| formula | symmetry | method | result |
|---|---|---|---|
| In5GaS6 | P21/m | r2SCAN shifted to the HSE06 gap | zero-frequency electronic refractive index 2.75; electronic contribution to the dielectric constant 7.55; RI at 589 nm 3.11; zero-frequency electronic birefringence Δn(0) 0.123; refractive-index anisotropy at 589 nm 0.317; energy at which direct absorption first reaches 1 per micrometre 1.72 eV |
| NiCo4VS8 | R3m | r2SCAN shifted to the HSE06 gap | zero-frequency electronic refractive index 4.78; electronic contribution to the dielectric constant 22.9; RI at 589 nm 3.90; zero-frequency electronic birefringence Δn(0) 0.162; refractive-index anisotropy at 589 nm 0.975; energy at which direct absorption first reaches 1 per micrometre 0.73 eV |
| Tl₃Y₃HfS₈ | #166 | r2SCAN+rVV10 shifted to the HSE06 gap | zero-frequency electronic refractive index 2.53; electronic contribution to the dielectric constant 6.38; RI at 589 nm 2.72; zero-frequency electronic birefringence Δn(0) 0.069; refractive-index anisotropy at 589 nm 0.096; energy at which direct absorption first reaches 1 per micrometre 2.81 eV |
| BaCd₂F₆ | #162 | r2SCAN shifted to the HSE06 gap | zero-frequency electronic refractive index 1.48; electronic contribution to the dielectric constant 2.18; RI at 589 nm 1.49; zero-frequency electronic birefringence Δn(0) 0.012; refractive-index anisotropy at 589 nm 0.013; Abbe number 74 |
| C₁₄H₁₀O₆S | #11 | r2SCAN+rVV10 shifted to the HSE06 gap | zero-frequency electronic refractive index 1.83; electronic contribution to the dielectric constant 3.37; RI at 589 nm 1.90; zero-frequency electronic birefringence Δn(0) 0.156; refractive-index anisotropy at 589 nm 0.166; Abbe number 18 |
| Na₂Ag₂CdCl₆ | #12 | r2SCAN shifted to the HSE06 gap | zero-frequency electronic refractive index 1.80; electronic contribution to the dielectric constant 3.25; RI at 589 nm 1.84; zero-frequency electronic birefringence Δn(0) 0.012; refractive-index anisotropy at 589 nm 0.016; Abbe number 33 |
| LiTlPaSe₃ | #11 | r2SCAN+rVV10 shifted to the HSE06 gap | zero-frequency electronic refractive index 2.40; electronic contribution to the dielectric constant 5.74; RI at 589 nm 2.54; zero-frequency electronic birefringence Δn(0) 0.119; refractive-index anisotropy at 589 nm 0.163; energy at which direct absorption first reaches 1 per micrometre 2.37 eV |
| Ag₃GaS₃ | #14 | r2SCAN shifted to the HSE06 gap | zero-frequency electronic refractive index 2.65; electronic contribution to the dielectric constant 7.04; RI at 589 nm 2.91; zero-frequency electronic birefringence Δn(0) 0.157; refractive-index anisotropy at 589 nm 0.245; energy at which direct absorption first reaches 1 per micrometre 1.64 eV |